First-principles data

diamond cubic Si (Fd-3m), Au on Si's site next to B on Si's site, charge +1, spin 1/2, about C3v symmetry, nucleus: Si with 1 B at 2.06 Å and 3 Si at 2.38 to 2.39 Å, 2.06 Å from the atom with the most spin, mean of 3 alike / PBEsol on HSE06 geometries (remark: sensitive to the k-mesh; rough, as it's sensitive to the k-mesh; the isotropic part lacks core polarization) / ²⁹Si isotropic hf coupling (A_xx + A_yy + A_zz)/3 7.48 MHz / b(²⁹Si) (A∥ = a + 2b) -1.05 MHz